Calculated properties

BaSrHf2O6 (space group P4/mmm)
functional: GGA-PBEsol
cell parameter a: 4.141 Å
length of lattice vector c: 8.282 Å
ρ: 7.925 g/cm³
mean NN distance: 2.234 Å
average distance from Hf to its 6 nearest neighbors: 2.071 Å

Ba4BiSb (space group #107), 1 + 1 superlattice
functional: SCAN
average DOS within approximately ±0.4 eV of the Fermi level: 0.532 states/eV per atom

AgNi2In (space group #123)
functional: GGA-PBE
average DOS within approximately ±0.4 eV of the Fermi level: 0.532 states/eV per atom
G_VRH: 51.88 GPa
VRH-averaged elastic modulus E: 137.2 GPa
c11: 188.7 GPa
c12: 83.57 GPa
c13: 114.2 GPa

PdIrCo4Pt2 (space group P2/m), 1 + 1 superlattice
functional: LDA
average DOS within approximately ±0.4 eV of the Fermi level: 1.276 states/eV per atom
spin polarisation in the vicinity of the Fermi level: -40.53 %
largest single-site spin moment (m_max): 1.857 μB